When MnPd3 in P63/mmc is calculated with r2SCAN, the stiffness matrix element C11 is 230 GPa, the stiffness matrix element C12 is 135 GPa, the stiffness matrix element C13 is 118 GPa, the stiffness matrix element C33 is 250 GPa and the stiffness matrix element C44 is 36.5 GPa.

We ran r2SCAN on ZrCo6Zn5 in Cmmm, no. 65 and found that its density of electronic states at εF is 0.56 per eV per atom.

When CsNaHfS3 in Cmcm, no. 63 is calculated with r2SCAN+rVV10, the energy above hull (E_hull) is 40 meV/atom, the E_coh is 4.69 eV/atom, the density is 4.25 g/cm^3 and the E_form (SOC) is -1.714 eV/atom.

When CaMg2Zn9 in R-3m, no. 166 is calculated with r2SCAN, the NN Zn–Zn separation is 2.56 Å, the Mg–Zn nearest-neighbor distance is 2.98 Å and the Ca–Zn nearest-neighbor distance is 3.02 Å.

When La2MgMoO6 in P-1, no. 2 is calculated with r2SCAN+U, the B/G is 2.33, the longitudinal sound velocity is 6.09 km/s, the sound velocity vT (shear mode) is 3.18 km/s, the average sound velocity is 3.56 km/s, the θ_Debye is 455 K and the lower limit of lattice thermal conductivity is 1.3 W m-1 K-1.

When BaYAuS3 in Cmcm, no. 63 is calculated with r2SCAN, the avg. Bader vol. (Ba) is 26.0 Å³, the avg. Bader vol. (Y) is 14.4 Å³, the avg. Bader vol. (Au) is 22.1 Å³ and the avg. Bader vol. (S) is 27.7 Å³.

When ZrP2Se6 in P4_2/m, no. 84 is calculated with r2SCAN+rVV10, the dE_g/dP is -8.3 meV/GPa, the calculated slope of Eg versus the natural logarithm of volume is 0.18 eV, the calculated change in the smallest direct energy gap per unit volumetric strain is 0.21 eV and the inverse volume compressibility is 22.1 GPa.

When Be(H2PO2)2 in P4_12_12, no. 92 is calculated with r2SCAN+rVV10, the average net Bader charge per Be atom is 1.77 e, the average net Bader charge per H atom is -0.56 e, the average net Bader charge per P atom is 3.45 e and the average net Bader charge per O atom is -1.61 e.

When Li2LaSbSe4 in Imma is calculated with r2SCAN+rVV10, the lanthanum electric field gradient (Vzz) is 1.36 ×10²¹ V/m², the EFG asymmetry parameter η at the La site is 0.57, the absolute value of eQV_zz/h at the lanthanum nucleus is 6.75 MHz, the La NQR frequency ν_NQR (highest line) is 1.40 MHz, the antimony electric field gradient (Vzz) is -1.24 ×10²¹ V/m² and the EFG asymmetry parameter η at the Sb site is 0.37.

When K3Cu2MnCl9 in P-3m1, no. 164 is calculated with r2SCAN+U, the volume magnetization μ0M is 0.10 T and the DOS spin polarization at EF is 100 %.

We ran r2SCAN on LaPd4Al6 in P-6m2, no. 187 and found that its absorption cross section per unit volume of a small sphere in water from 400 to 700 nm is 21 μm²/μm³ and its absorption cross section per unit volume of a small sphere in water from 700 to 1350 nm is 4.6 μm²/μm³.

We ran r2SCAN on Ca9Sn3O2 in P-3m1, no. 164 and found that its energy above hull (E_hull) is 20 meV/atom, its E_coh is 3.88 eV/atom, its density is 3.56 g/cm^3 and its E_form (SOC) is -1.435 eV/atom.